Calculated properties

Task: estimate the HSE06 on r²SCAN geometries result for a Zn atom (bonded to 4 O at 1.94 to 2.14 Å) in underdense amorphous InGaZnO4 of density 5.53 g/cm³ (undefected host, quenched structure no. 5) (remark: such values missed their lab check; a learned potential made the glass).
Answer: C_Q (e²qQ/h) of ⁶⁷Zn -20.0 MHz